Simulation summary

When the Ta-W-Mo compound Ta$_2$W$_4$Mo (Cm) is calculated with EAM (force field), the G$_H$ is 121.8 GPa, the Hill-averaged Young's modulus is 316.7 GPa, the Poisson's ratio (Voigt–Reuss–Hill average) is 0.300, the longitudinal sound velocity v$_l$ (polycrystalline) is 4.966 km s⁻¹, the transverse sound velocity v$_t$ of the polycrystalline aggregate is 2.652 km s⁻¹ and the θ$_D$ from elastic constants is 347.5 K. When LiCa$_2$Y$_3$S$_6$ (lithium calcium yttrium sulfide) (C2/m) is calculated with PET-OMat-S (machine-learned potential), the G$_H$ is 42.17 GPa, the Hill-averaged Young's modulus is 103.9 GPa, the Γ-point frequency of the computational cell's topmost phonon branch is 285.9 cm⁻¹, the CaYS$_2$–LiYS$_2$ mixing energy (R-3m endmembers as reference) is -10.18 meV atom⁻¹, the Poisson's ratio (Voigt–Reuss–Hill average) is 0.232 and the longitudinal sound velocity v$_l$ (polycrystalline) is 5.870 km s⁻¹. When Sr2CaTaO6 (C2/m) is calculated with SevenNet-0 (machine-learned potential), the G$_H$ is 39.46 GPa, the Hill-averaged Young's modulus is 104.8 GPa, the Γ-point frequency of the computational cell's topmost phonon branch is 713.8 cm⁻¹, the Poisson's ratio (Voigt–Reuss–Hill average) is 0.328, the longitudinal sound velocity v$_l$ (polycrystalline) is 5.284 km s⁻¹ and the transverse sound velocity v$_t$ of the polycrystalline aggregate is 2.674 km s⁻¹. We ran EAM (force field) on the Cu-Ag-Al compound Cu$_3$AgAl$_3$ (P1) and found that its G$_H$ is 33.92 GPa, its Hill-averaged Young's modulus is 92.63 GPa, its Γ-point frequency of the computational cell's topmost phonon branch is 285.3 cm⁻¹, its Ag$_4$Al$_3$–Cu$_4$Al$_3$ mixing energy (R3 endmembers as reference) is 6.325 meV atom⁻¹, its Poisson's ratio (Voigt–Reuss–Hill average) is 0.365 and its longitudinal sound velocity v$_l$ (polycrystalline) is 5.154 km s⁻¹.